crystal, space group, case, functional, remark, result, observed
single Sn adatom on a freestanding 1T-SnS2 monolayer, -, -, r2SCAN+rVV10, such values missed their lab check, (2+/+) defect level above the top of the valence band 0.75 eV; (2+/+) defect level below the bottom of the conduction band 1.21 eV; ε(+2/+1) − E_vac -6.37 eV, -
S-adatom defect on free-standing monolayer GeS in the puckered phase, -, -, r2SCAN+rVV10, an unsure charge correction; such values missed their lab check, (2+/+) defect level above the top of the valence band -0.69 eV; (2+/+) defect level below the bottom of the conduction band 2.67 eV; ε(+2/+1) − E_vac -6.02 eV, -
normal spinel magnesium aluminium oxide, -, barium replacing magnesium (Ba(Mg)), DD-RSH-CAM, the carriers may be the host's own; a charge may not be stable; the host's gap may be too wide, (2+/0) defect level above the top of the valence band 2.22 eV; (2+/0) defect level below the bottom of the conduction band 7.02 eV, -
monoclinic hafnium(IV) oxide, #14, "arsenic replacing hafnium (As(Hf)), net magnetization 0 μB (q = -3), 1 μB (q = -4)", DD-r2SCAN, one charge is never the lowest (negative U); the same atoms are lower as another defect; it has rearranged away from the named sites, (3−/4−) defect level above the top of the valence band 6.00 eV; (3−/4−) defect level below the bottom of the conduction band 0.58 eV, -
beta-carborundum, -, "oxygen–phosphorus complex (O(C)–P(Si)), most stable geometry for each charge state", DFT-r2SCAN, the pair may not be bound; not checked against measurements, "(2+/+) defect level above the top of the valence band 0.68 eV; d(E_T − E_V)/dp, +2/+1 level 5 meV/GPa; linear pressure coefficient of E_CBM − ε(+2/+1) -8 meV/GPa", -
free-standing SnO monolayer with Ag at the Sn site, -, -, r2SCAN+rVV10 + spin-orbit coupling, such values missed their lab check, (−/2−) defect level above the top of the valence band 3.71 eV; (−/2−) defect level below the bottom of the conduction band -0.31 eV; ε(-1/-2) − E_vac -2.15 eV, -
paratellurite (tellurium(IV) oxide), -, molybdenum replacing tellurium (Mo(Te)), G0W0@r2SCAN + r2SCAN relaxation energies, less sure for a partly filled d or f shell; the host's gap may be too narrow; not converged with the cell's size; not checked against measurements, (2+/0) defect level above the top of the valence band 2.17 eV; (0/−) defect level above the top of the valence band 2.89 eV, -
alpha-aluminum(III) oxide, -, "rhodium at an interstitial site (Rh(i)), net magnetization 1 μB (q = +2), 2 μB (q = +1)", DD-r2SCAN, -, (2+/+) defect level above the top of the valence band 4.80 eV; (2+/+) defect level below the bottom of the conduction band 5.35 eV, -
Sn on S's site in free-standing monolayer 1T-HfS2, -, -, dielectric-dependent range-separated hybrid r2SCAN, depends on the cell's size; such values missed their lab check, (0/−) defect level above the top of the valence band 2.66 eV; (0/−) defect level below the bottom of the conduction band 0.40 eV; ε(0/-1) − E_vac -4.84 eV, -
Al adatom on free-standing monolayer InSe, -, -, r2SCAN+rVV10, such values missed their lab check, (2+/+) defect level above the top of the valence band -0.30 eV; (2+/+) defect level below the bottom of the conduction band 2.37 eV; ε(+2/+1) − E_vac -6.57 eV, -
a vacancy on an inner site of N in free-standing monolayer MoSi2N4, -, -, dielectric-dependent range-separated hybrid r2SCAN, such values missed their lab check, (+/0) defect level above the top of the valence band 1.12 eV; (+/0) defect level below the bottom of the conduction band 1.72 eV; ε(+1/0) − E_vac -4.90 eV; (0/−) defect level above the top of the valence band 1.93 eV; (0/−) defect level below the bottom of the conduction band 0.92 eV; ε(0/-1) − E_vac -4.10 eV, -
diamond cubic Si, Fd-3m, "Pt on Si's site, net spin 1 μB at charge +1 and 0 μB at charge 0", DD-r2SCAN, the spin is unsure, (+/0) defect level above the top of the valence band 0.36 eV; (+/0) defect level below the bottom of the conduction band 0.79 eV, "Si (Fd-3m): defect level above the valence band 0.32 eV (for Pt, donor, deep), defect level below the conduction band 0.82 eV (for Pt, donor)"